Calculated properties

According to SevenNet-l3i5 (machine-learned potential), SrAg2Zn (11-20) [R3m, no. 160] (9.1 Å film) has a surface energy of 0.5 J/m2. According to r2SCAN+SOC, ordered GaP0.5As0.5 (010) [P21/m, no. 11] (17.6 Å film) (remark: doubtful: it includes the strain energy of another functional's geometry) has a surface energy of 0.8 J/m2. According to DFT-PBEsol, RbBeI3 (001) [C2/m, no. 12] (6.0 Å film) has a surface energy of 0.0 J/m2. At the SevenNet-0 (machine-learned potential) level, SrCoSi (100) [P4/nmm, no. 129] (9.7 Å film) shows a surface energy of 0.8 J/m2. According to hybrid DFT (HSE06), SrNiGe2 (11-20) [R-3m, no. 166] (8.0 Å film) (remark: doubtful: it includes the strain energy of another functional's geometry) has a surface energy of 0.9 J/m2. At the DFT-PBEsol level, MnFe2Ni (11-20) [P-6m2, no. 187] (6.1 Å film) (remark: doubtful) shows a surface energy of 3.2 J/m2. At the DFT (LDA) level, YScSe2 (11-20) [R3m, no. 160] (9.6 Å film) (remark: doubtful: it includes the strain energy of another functional's geometry) shows a surface energy of 1.1 J/m2. According to BLYP, MgNi2Al (110) [Fm-3m, no. 225] (10.3 Å film) (remark: doubtful: it includes the strain energy of another functional's geometry) has a surface energy of 0.9 J/m2. At the DFT (r2SCAN) level, the (110) surface of ScAg2Zn [P4mm] (9.4 Å film) shows a surface energy of 1.0 J/m2. At the PET-OMat-S (machine-learned potential) level, the (11-20) surface of Rb4PtAs2 [R-3m] (5.8 Å film) shows a surface energy of 0.2 J/m2. At the SCAN+rVV10 level, the (010) surface of SrGaTaO5 [C2/c] (9.2 Å film) (remark: doubtful: it includes the strain energy of another functional's geometry) shows a surface energy of 2.5 J/m2. According to SevenNet-l3i5 (machine-learned potential), Hf2WGa2 (100) [P4/mbm, no. 127] (6.9 Å film) has a surface energy of 1.7 J/m2. According to hybrid DFT (HSE06), cotunnite HfO2 (010) (6.6 Å film) has a surface energy of 0.7 J/m2. At the PET-MAD-S 1.6 (machine-learned potential) level, the (110) surface of Zr2RuZn [P4/mmm] (9.2 Å film) shows a surface energy of 1.7 J/m2. According to TM, MoCr2 (10-10) [P63/mmc, no. 194] (8.2 Å film) (remark: doubtful: it includes the strain energy of another functional's geometry) has a surface energy of 3.5 J/m2. According to PET-OMAD-S (machine-learned potential), YAuSi (11-20) [P63mc, no. 186] (6.4 Å film) has a surface energy of 1.5 J/m2.